First-principles data

Calculations on TlScF4 in P4/mmm with B3LYP yield a computed VBM–CBM gap of 6.19 eV.
With PBE, we obtain for a (100) slab of stishovite (SiO2) in P4_2/mnm (6.3 Å film) an electron affinity χ of 4.04 eV. Experiment gives SiO2 (phase not stated) an electron affinity of 0.9 eV.
With LDA, we obtain for a sheet of 1T-TiSSe (4 layers) (remark: doubtful) a work function of 5.71 eV.
Calculations on Zr3Ta2C5 in C2/m with r²SCAN yield a lattice constant a of 5.629 Å, a unit-cell edge length b of 3.250 Å and a lattice constant c of 13.46 Å.
With LDA, we obtain for a sheet of 1T-TaS2 (4 layers) a mean density of states in a window of roughly ±0.2 eV centred on EF of 0.531 states/eV per atom.
With HSE06@PBE, we obtain for thortveitite-type Mg2P2O7 a computed VBM–CBM gap of 7.41 eV.
With PBEsol, we obtain for the beta-GaN (110) surface (6.4 Å film) an electron affinity χ of 4.22 eV. In the lab, GaN (P63mc) shows an electron affinity of 4.1 eV.
Calculations on Pb_Al in GaAlB4N6 in P3m1 (1 in 4) with LDA yield a net spin magnetization integrated over the cell of 1 Bohr magnetons and a largest on-site spin moment of 0.169 Bohr magnetons.